crystal	case	method	remark	electron-impact ionization rate coefficient (Maxwellian electrons, kT = 2 eV) [m³/s]	electron-impact ionization rate coefficient (Maxwellian electrons, kT = 3 eV) [m³/s]	electron-impact ionization rate coefficient (Maxwellian electrons, kT = 5 eV) [m³/s]	electron-impact ionization rate coefficient (Maxwellian electrons, kT = 10 eV) [m³/s]
gaseous NbCl2	name: niobium dichloride	binary-encounter-Bethe (BEB) theory on G0W0 levels//ωB97X-D3(BJ)	not checked against measurements	5.4e-16	3.8e-15	2.2e-14	1e-13
gaseous ZnMe(dmae)	name: (2-dimethylaminoethoxo)(methyl)zinc	binary-encounter-Bethe (BEB) theory on G0W0 levels//ωB97X-D3(BJ)	not checked against measurements	5.3e-16	4e-15	2.6e-14	1.4e-13
gaseous Zr(NHtBu)(OMe)3	name: (tert-butylamido)trimethoxozirconium	binary-encounter-Bethe (BEB) theory on Hartree-Fock orbitals with an ωB97M-V threshold	not checked against measurements	6.4e-16	4.9e-15	3.3e-14	1.8e-13
gaseous HfCl(OMe)	name: chloro(methoxo)hafnium	binary-encounter-Bethe (BEB) theory on G0W0 levels//ωB97X-D3(BJ)	not checked against measurements; the spin-orbit correction may lower a closed shell slightly too much	1.2e-15	6.4e-15	2.9e-14	1.2e-13